First-principles data

m-HfO<sub>2</sub>, N<sub>i</sub>–Si<sub>Hf</sub> pair, charge +2, spin 1/2, about C1 symmetry, nucleus: O with 3 Hf at 2.05 to 2.13 Å, 2.51 Å from the atom with the most spin by PBEsol on HSE06 geometries => isotropic ¹⁷O hyperfine constant A<sub>iso</sub> -4.89 MHz, anisotropic ¹⁷O hyperfine coupling constant b (A∥ = a + 2b) -2.25 MHz, Voronoi spin population of the atom 0.015 electrons
monoclinic ZrO<sub>2</sub>, Nb<sub>Zr</sub>–Ge<sub>Zr</sub> pair, charge -2, spin 1/2, about C1 symmetry, nucleus: O with 1 Ge at 2.02 Å, 1 Zr at 2.05 Å and 1 Nb at 2.06 Å, 2.06 Å from the atom with the most spin by HSE06 => isotropic ¹⁷O hyperfine constant A<sub>iso</sub> 3.68 MHz, anisotropic ¹⁷O hyperfine coupling constant b (A∥ = a + 2b) -3.91 MHz, e²qQ/h for ¹⁷O 2.36 MHz, electric field gradient asymmetry parameter 0.29, Voronoi spin population of the atom 0.035 electrons, p contribution to the site's PAW-sphere spin magnetisation 0.006 electrons
sapphire (Al<sub>2</sub>O<sub>3</sub>), Cl<sub>O</sub>–Ca<sub>Al</sub> pair, charge +2, spin 1, about C1 symmetry, nucleus: O with 3 Al at 1.88 to 1.95 Å, 1 O at 2.13 Å and 1 Ca at 2.18 Å, 5.85 Å from the atom with the most spin by r2SCAN on HSE06 geometries (remark: in a test radical the isotropic part was over 25% off the all-electron value) => isotropic ¹⁷O hyperfine constant A<sub>iso</sub> -41.4 MHz, anisotropic ¹⁷O hyperfine coupling constant b (A∥ = a + 2b) -34.7 MHz